Calculated properties

compound & case & functional & remark & result \\
\hline
bare W(110) surface & reaction AlMe3 → AlMe2* + Me* (AlMe3 = trimethylaluminium) at a full inhibitor layer of bis(dimethylamino)dimethylsilane (bound by SiMe2(NMe2)2 → SiC4H12N* + C2H6N*; 1.3 per nm²), less one molecule per cell,, supercell area 1.48 nm², p_gas = 10 Pa & transition-state theory on r2SCAN+rVV10 & not checked against measurements; from a constrained structure, not a true saddle; the product can fall back, so it assumes a further step that takes 1 s; with estimated vibrations & log10 of the net turnover frequency in s⁻¹ at 150 °C, neglecting competing reactions 3.4; log10 of the net turnover frequency in s⁻¹ at 250 °C, neglecting competing reactions 2.8; log10 of the net turnover frequency in s⁻¹ at 350 °C, neglecting competing reactions 2.3 \\
bare Ru(0001) surface & reaction Ru(EtCp)(dmpd) → C14H19Ru* + H* (by C-H scission; Ru(EtCp)(dmpd) = (2,4-dimethylpentadienyl)(ethylcyclopentadienyl)ruthenium) at a full inhibitor layer of butylphosphonic acid (bound by BuPO3H2 → PC4H10O3* + ½ H2; 5.7 per nm²), supercell area 1.57 nm², p_gas = 10 Pa & transition-state theory on optB88-vdW//r2SCAN+rVV10 & not checked against measurements; a surface atom is drawn up, over an unknown barrier; from a constrained structure, not a true saddle; the final products' energy is unknown; the reference layer relaxed to a lower form; with estimated vibrations & log10 of the net turnover frequency in s⁻¹ at 150 °C, neglecting competing reactions -80.4; log10 of the net turnover frequency in s⁻¹ at 250 °C, neglecting competing reactions -65.3; log10 of the net turnover frequency in s⁻¹ at 350 °C, neglecting competing reactions -54.9 \\
amorphous Si₃N₄ surface with 4.3 F atoms and 4.3 NH groups per nm² & reaction HfCp(NMe2)3 → Hf(C5H5)(NMe2)2* + NMe2* (opening one of the surface's Si-N bonds; HfCp(NMe2)3 = (cyclopentadienyl)tris(dimethylamido)hafnium), supercell area 1.16 nm², p_gas = 10 Pa & transition-state theory on ωB97M-V//r2SCAN+rVV10 & r2SCAN+rVV10 missed its lab check on sticking probabilities; a higher saddle may lie on the way; crowded by its periodic images; its edge-sharing tetrahedra may be unusually reactive; one patch of a glass that a learned potential made; the adsorbed molecule has a nearly broken bond; the product can fall back, so it assumes a further step that takes 1 s; the saddle covers only part of the step; the slab has a lower form; with estimated vibrations & log10 of the net turnover frequency in s⁻¹ at 150 °C, neglecting competing reactions -4.8; log10 of the net turnover frequency in s⁻¹ at 250 °C, neglecting competing reactions -7.5; log10 of the net turnover frequency in s⁻¹ at 350 °C, neglecting competing reactions -9.4; log10 of the net turnover frequency in s⁻¹ at 450 °C, neglecting competing reactions -10.7 \\
methylated amorphous SiO₂ with 2.8 × 10¹⁴ Si-CH₃/cm² and 1.4 × 10¹⁴ OH/cm² (SiOCH model) & reaction O-H* + Ru(tmm)(CO)3 → O-Ru(CO)3(tmm·H)* (Ru(tmm)(CO)3 = tricarbonyl(trimethylenemethane)ruthenium) at a full inhibitor layer of bis(dimethylamino)dimethylsilane (bound by SiMe2(NMe2)2 + H* → SiC4H12N* + C2H7N; 0.7 per nm²), supercell area 1.45 nm², p_gas = 10 Pa & transition-state theory on rev-vdW-DF2//r2SCAN+rVV10 & not checked against measurements; one patch of a glass that a learned potential made; the product can fall back, so it assumes a further step that takes 1 s; the slab may have a lower form; with estimated vibrations & log10 of the net turnover frequency in s⁻¹ at 150 °C, neglecting competing reactions -21.0; log10 of the net turnover frequency in s⁻¹ at 250 °C, neglecting competing reactions -19.6; log10 of the net turnover frequency in s⁻¹ at 350 °C, neglecting competing reactions -18.7 \\